1. ordered Al₀.₇₅In₀.₂₅N (space group Pm-3m), -2% uniaxial strain along [110]: PBE0@PBE computed smallest direct gap 5.399 eV
2. B1 silver bromide: PBE0 computed smallest direct gap 4.284 eV [measured: AgBr (phase not stated): smallest direct gap 4.44 eV (4.2 K, exciton peak plus binding energy, optical absorption)]
3. ordered Cd₀.₅Mg₀.₅Br₂, two-dimensional crystal: hybrid DFT (HSE06) computed smallest direct gap 4.689 eV
4. ordered Ge₀.₅Sn₂.₅N₄ (space group Pm), +1.5% shear strain between [001] and [010]: PBE+D3(BJ) (remark: doubtful: the cell may not be fully relaxed) computed smallest direct gap 0.163 eV
5. Mg3ZnSe4 (space group P3m1): DFT (PBEsol) computed smallest direct gap 1.867 eV
6. 2H-WTe2 (space group P63/mmc): HSEsol computed smallest direct gap 1.364 eV
7. Ge2Bi2Te5 (space group Cm), -0.8% biaxial strain in the (001) plane: HSE06@PBE (remark: doubtful: the k-points may have missed a band edge, or a crossing of bands) computed smallest direct gap 0.582 eV
8. NaNO2 (space group Imm2), +1.6% uniaxial strain along [010], other dimensions held: DFT (r2SCAN) computed smallest direct gap 3.043 eV [measured: unstrained NaNO2 (Imm2): optical gap 3.14 eV (293 K)]
9. spinel MgIn2O4 (space group Fd-3m): DFT (PBE) computed smallest direct gap 1.829 eV
10. SnHfO₂S (space group P4/mmm): HSE06@PBE computed smallest direct gap 1.253 eV
11. elpasolite Cs2LiLaCl6 (space group Fm-3m): HSE06@PBE (remark: doubtful) computed smallest direct gap 8.278 eV
12. K3RbSeTe4 (space group Imm2), -0.5% biaxial strain in the (001) plane: hybrid DFT (HSE06) computed smallest direct gap 1.183 eV